Calculated properties

crystal; symmetry; theory; result
CaAu2; P6/mmm; r2SCAN; ρλ along the worst axis 22.0 ×10⁻¹⁶ Ω m²
Ta2Fe5AlB2; P4/mbm; r2SCAN; "ρλ along the worst axis 57.5 ×10⁻¹⁶ Ω m²; transport spin polarisation -14 %"
NiTeS2; R-3m; r2SCAN; ρλ along the worst axis 21.8 ×10⁻¹⁶ Ω m²
Y3Pd3Ga2; Cmcm; r2SCAN; ρλ along the worst axis 27.1 ×10⁻¹⁶ Ω m²
ZrPt9Zn2; P4/mmm; r2SCAN; ρλ along the worst axis 19.4 ×10⁻¹⁶ Ω m²
Ca2Pt4ZnSi3; P-4m2; r2SCAN; ρλ along the worst axis 25.8 ×10⁻¹⁶ Ω m²
Y2Pd5Cu5; Pmmm; r2SCAN; ρλ along the worst axis 19.3 ×10⁻¹⁶ Ω m²
Ag2ZnSn; P4/mmm; r2SCAN; ρλ along the worst axis 9.94 ×10⁻¹⁶ Ω m²
Y5In6; Immm; r2SCAN; ρλ along the worst axis 36.3 ×10⁻¹⁶ Ω m²
Sc5Ir2; C2/c; r2SCAN; ρλ along the worst axis 61.7 ×10⁻¹⁶ Ω m²
Y5Si3; I4/mcm; r2SCAN; "ρλ along the worst axis 41.1 ×10⁻¹⁶ Ω m²; transport spin polarisation 9 %"
Sc2AgIn; P4/mmm; r2SCAN; ρλ along the worst axis 14.0 ×10⁻¹⁶ Ω m²
Ca2Mg3Ga4; Cmce; r2SCAN; ρλ along the worst axis 34.3 ×10⁻¹⁶ Ω m²
Mg2Ir2Si; Immm; r2SCAN; ρλ along the worst axis 16.9 ×10⁻¹⁶ Ω m²
HfZrZn2Al; Amm2; r2SCAN; ρλ along the worst axis 29.3 ×10⁻¹⁶ Ω m²
Rh3Pt12Zn; P4/mmm; r2SCAN; "ρλ along the worst axis 13.0 ×10⁻¹⁶ Ω m²; transport spin polarisation 2 %"
Cu4AuSi; Imma; r2SCAN; ρλ along the worst axis 12.6 ×10⁻¹⁶ Ω m²
La2Zn3Si; Fmmm; r2SCAN; "ρλ along the worst axis 36.6 ×10⁻¹⁶ Ω m²; transport spin polarisation 29 %"
LaPdGaN; P4/nmm; r2SCAN; ρλ along the worst axis 20.7 ×10⁻¹⁶ Ω m²
YAgZn3; Cmcm; r2SCAN; ρλ along the worst axis 16.7 ×10⁻¹⁶ Ω m²
Y2Ta2GeSi; P4mm; r2SCAN; "ρλ along the worst axis 61.4 ×10⁻¹⁶ Ω m²; transport spin polarisation 27 %"
Y3Pt7Ge2; Cmmm; r2SCAN; ρλ along the worst axis 34.0 ×10⁻¹⁶ Ω m²
Ca2Pt4Ga3Sb; P-4m2; r2SCAN; ρλ along the worst axis 37.2 ×10⁻¹⁶ Ω m²
Y6AgGa2; Immm; r2SCAN; ρλ along the worst axis 82.4 ×10⁻¹⁶ Ω m²